1. Pt$_{4}$Ni$_{5}$ (110) (C2/m, no. 12), 6.7 Å film: EAM (force field) E$_{surf}$ 2.8 J/m2
2. RbMnO4 (Pnma), (001) surface, 7.6 Å film: hybrid DFT (HSE06) E$_{surf}$ 0.1 J/m2
3. IrNiCu2 (P4mm), (110) surface, 9.2 Å film: DFT (r2SCAN) E$_{surf}$ 2.4 J/m2
4. MnNi$_{5}$ (10$\bar{1}$0) (P$\bar{6}$2m, no. 189), 11.1 Å film: PET-OMat-S (machine-learned potential) E$_{surf}$ 2.5 J/m2
5. Ta3Mo (I4/mmm), (100) surface, 11.5 Å film: optB86b-vdW (remark: doubtful: it includes the strain energy of another functional's geometry) E$_{surf}$ 2.8 J/m2
6. NiAl$_{12}$ (001) (Im$\bar{3}$, no. 204), 7.5 Å film: r2SCAN+rVV10 E$_{surf}$ 1.1 J/m2
7. W3GeSi5 (I4mm), (110) surface, 6.8 Å film: optB88-vdW (remark: doubtful: it includes the strain energy of another functional's geometry) E$_{surf}$ 2.2 J/m2
8. ThRh$_{2}$B$_{2}$C (100) (I4/mmm, no. 139), 5.8 Å film: MACE-MPA-0 (machine-learned potential) E$_{surf}$ 1.9 J/m2
9. CoNi$_{2}$Cu$_{5}$ (11$\bar{2}$0) (R3m, no. 160), 3.7 Å film: EAM (force field) E$_{surf}$ 1.9 J/m2
10. RuIrCuAl (110) (P4mm, no. 99), 10.1 Å film: vdW-DF-cx (remark: doubtful: it includes the strain energy of another functional's geometry) E$_{surf}$ 2.4 J/m2
11. HfZr$_{5}$In$_{4}$ (110) (P4/mmm, no. 123), 8.8 Å film: HISS (remark: doubtful: it includes the strain energy of another functional's geometry) E$_{surf}$ 1.6 J/m2
12. Zr3VIn2C2 (P3m1), (11-20) surface, 6.5 Å film: hybrid DFT (HSE06) (remark: doubtful: it includes the strain energy of another functional's geometry) E$_{surf}$ 2.0 J/m2